DFT results

Calculations on germanium substituting for silicon in cubic Hf3Si (Pm-3n) (with 25% germanium) with DFT (PBEsol) yield an average DOS within approximately ±0.4 eV of the Fermi level of 1.042 states/eV per atom. Calculations on Sb substituting for Te (site 4 of 4) in HfZr3Se4Te4 (Cm) (6.25% Sb) with optB88-vdW yield an average DOS within approximately ±0.4 eV of the Fermi level of 0.263 states/eV per atom. Calculations on Cd substituting for Ta in rock-salt TaC (Fm-3m) (1 in 27) with DFT (PBEsol) yield an average DOS within approximately ±0.4 eV of the Fermi level of 0.286 states/eV per atom. Calculations on platinum substituting for ruthenium (site 5 of 8) in trigonal Ru4IrNi2 (P3m1) (with 12.5% platinum) with r2SCAN meta-GGA yield an average DOS within approximately ±0.4 eV of the Fermi level of 1.160 states/eV per atom. With DFT-LDA, we obtain for monoclinic Ba5CaSi12 (C2/m) (pair in the far arrangement) an average DOS within approximately ±0.4 eV of the Fermi level of 0.527 states/eV per atom. Calculations on a neutral Hf vacancy (next to 2 C and 2 N) in Hf8C2N3 (C2/m) (26-atom cell) with optPBE-vdW yield an average DOS within approximately ±0.4 eV of the Fermi level of 0.488 states/eV per atom. With HSE06 hybrid DFT, we obtain for cubic LaGa2 (Fd-3m) an average DOS within approximately ±0.4 eV of the Fermi level of 0.403 states/eV per atom. Calculations on Lu2Rh5B4 (Fmmm) with MS-PBEl yield an average DOS within approximately ±0.4 eV of the Fermi level of 0.291 states/eV per atom. Calculations on orthorhombic Ta2Nb3Ru (Cmmm) with BEEF-vdW yield an average DOS within approximately ±0.4 eV of the Fermi level of 0.789 states/eV per atom. Calculations on orthorhombic Zr3Co3Zn2Hg (Amm2) with r2SCAN meta-GGA yield an average DOS within approximately ±0.4 eV of the Fermi level of 0.748 states/eV per atom, a DOS spin polarization near EF of -12.62 % and a largest local spin magnetic moment μ_spin of 0.878 Bohr magnetons. Calculations on triclinic TiTaNb3 (P-1) with r2SCAN meta-GGA yield an average DOS within approximately ±0.4 eV of the Fermi level of 1.353 states/eV per atom. Calculations on W substituting for Sc in Heusler ScPd2Sn (Fm-3m) (1 in 8) with r2SCAN meta-GGA yield an average DOS within approximately ±0.4 eV of the Fermi level of 0.428 states/eV per atom. With HSE06 hybrid DFT, we obtain for a substitutional platinum dopant (site 2 of 2) in monoclinic gold (C2/m) (site fraction 1/27) (remark: doubtful) an average DOS within approximately ±0.4 eV of the Fermi level of 0.199 states/eV per atom. Calculations on orthorhombic Ti5TaRu6 (Immm) with HISS (remark: doubtful: the average over energy may be far from the value at the Fermi level itself, and can even change the other way) yield an average DOS within approximately ±0.4 eV of the Fermi level of 0.180 states/eV per atom. With DFT (PBEsol), we obtain for the neutral nickel vacancy in hexagonal Hf2Pt3Ni3 (P63/mmc) (48-atom simulation cell) an average DOS within approximately ±0.4 eV of the Fermi level of 0.236 states/eV per atom. Calculations on CrIr2Rh (I4/mmm) with r2SCAN meta-GGA yield an average DOS within approximately ±0.4 eV of the Fermi level of 0.966 states/eV per atom, a DOS spin polarization near EF of 9.37 % and a largest local spin magnetic moment μ_spin of 2.177 Bohr magnetons. With rVV10, we obtain for neutral selenium on the molybdenum site (site 2 of 2) in monoclinic NbWMo2Se8 (Cm) (24-atom simulation cell) an average DOS within approximately ±0.4 eV of the Fermi level of 0.529 states/eV per atom. Calculations on cubic MgRuNiGa (F-43m) with HSE06 hybrid DFT yield an average DOS within approximately ±0.4 eV of the Fermi level of 0.299 states/eV per atom. Calculations on gold substituting for copper in tetragonal YCu4Al2 (I4/mmm) (site fraction 1/16) with r2SCAN meta-GGA yield an average DOS within approximately ±0.4 eV of the Fermi level of 0.345 states/eV per atom. Calculations on Se substituting for Br in HfTiBr6 (P-31m) (16.7% Se) with PBEsol+SOC yield an average DOS within approximately ±0.4 eV of the Fermi level of 0.312 states/eV per atom, a net spin magnetic moment per cell of 0.000 Bohr magnetons and a largest local spin magnetic moment μ_spin of 0.000 Bohr magnetons. Calculations on Ca2AgCu4As3 (C222) with DFT (PBEsol) yield an average DOS within approximately ±0.4 eV of the Fermi level of 0.304 states/eV per atom. With HISS, we obtain for strontium substituting for lanthanum in hexagonal LaCo4Al (P-6m2) (site fraction 1/6) an average DOS within approximately ±0.4 eV of the Fermi level of 0.387 states/eV per atom, a DOS spin polarization near EF of -12.26 %, a net spin magnetic moment per cell of 40.7 Bohr magnetons and a largest local spin magnetic moment μ_spin of 1.956 Bohr magnetons. With r2SCAN+D3(BJ)-ATM+SOC, we obtain for a neutral B interstitial in Hf6PtIn2 (P-62m) (27-atom cell) an average DOS within approximately ±0.4 eV of the Fermi level of 0.745 states/eV per atom. With r2SCAN meta-GGA, we obtain for a neutral S vacancy (site 2 of 4) in W3VS4Se4 (P3m1) (36-atom cell) an average DOS within approximately ±0.4 eV of the Fermi level of 0.092 states/eV per atom, a DOS spin polarization near EF of 19.61 %, a net spin magnetic moment per cell of 4.944 Bohr magnetons and a largest local spin magnetic moment μ_spin of 1.621 Bohr magnetons.